1. Pd8ZnIn2 (110) (C2/m), 7.8 Å slab: r²SCAN+SOC (remark: doubtful: it includes the strain energy of another functional's geometry) surface energy per unit area 1.56 J m-2
2. Ti2PdAl8 (P4/mmm), neutral V_Al (site 1 of 3), 44-site supercell: TM N(E) within ~0.4 eV of EF 0.469 states/eV per atom
3. Y2PtSi (Amm2), (010) surface, 7.9 Å film: r2SCAN surface energy per unit area 1.41 J m-2
4. Pd7BiTe2 (I4/mmm): PBEsol bulk modulus B0 132 GPa
5. Zr2PdSi2 (100) (Immm), 5.7 Å slab: HSE06 theoretical bandgap energy 0.00 eV
6. zinc-blende GaP (F-43m), Co substituting for Ga, 1 in 27: SevenNet-l3i5 (machine-learned potential) substitutional energy 0.86 eV
7. RaAg2SnS4 (I222), neutral Sn-on-S antisite, 32-atom cell, from the pure elements: r²SCAN+rVV10 E_f 3.37 eV
8. KRbAsOF5 (Imm2): LDA E_form -2.53 eV atom⁻¹
9. MnPt3Cu (001) (Cmcm), 7.7 Å slab: PBEsol (remark: not the ground state) net spin moment 0.85 μB/atom
10. Zr4Pd4SnGeSi2 (Pm): r²SCAN+rVV10 mean atomic volume 19.3 Å³/atom
11. KBa2BiO5 (Immm): DD-r²SCANH theoretical bandgap energy 4.15 eV
12. RbK3Na2As2 (P3m1), neutral V_Na (site 2 of 2), relative to the pure elements, supercell of 32 atoms: LDA (remark: doubtful: it includes the strain energy of another functional's geometry) E_f 1.38 eV
13. SrMgZn (P4/nmm): HSE03 N(E) within ~0.2 eV of EF 0.607 states/eV per atom
14. Sn2Ge5 (P-1), Si_Ge (site 2 of 5), 1 out of 20: HSE06 N(E) within ~0.4 eV of EF 0.032 states/eV per atom
15. Cu2SnTe3 (100) (Imm2), 8.6 Å slab: r2SCAN work function φ 5.12 eV
16. CuSe2 (P63/mmc), (0001) surface, 9.7 Å film: SCAN+rVV10 work function φ 6.28 eV
17. CsCaInBr6 (11-20) (P312), 14.4 Å slab: mBEEF conduction band minimum below the vacuum level 4.29 eV
18. stannite Cu2HgSnTe4, Ca_Cu, 1 out of 8: AM05 (remark: doubtful: it includes the strain energy of another functional's geometry) substitutional energy -2.23 eV
19. Ti5In4, (110) film, about 7 Å thick, with Al for the outermost In: PBEsol+DMFT largest screened d-shell local moment in the paramagnetic phase 0.396 μ_B, max. instantaneous d moment 1.728 μ_B, quasiparticle mass renormalization 1.303
20. rhodium sesquioxide(II), (100) face, 3.6 Å slab: HSE06 theoretical bandgap energy 1.80 eV [expt.: bulk Rh2O3 (I, R-3c): band gap = 1.4 eV]
21. InGa5P4As2 (C222), neutral Ga_i, 24-site supercell: r2SCAN largest displacement of a host atom 0.120 Å
22. Hf4ZrC2N3 (I4mm): HSE06 N(E) within ~0.2 eV of EF 0.204 states/eV per atom
23. V3W6Cr2 (C2/m): N12 N(E) within ~0.4 eV of EF 0.594 states/eV per atom
24. Mn2CoZn (110) (P4mm), 8.0 Å slab: PBEsol (remark: doubtful) N(E) within ~0.2 eV of EF 1.019 states/eV per atom, electron spin polarization in an energy window around EF 2.01 %, highest spin magnetic moment among all atomic sites 3.457 μ_B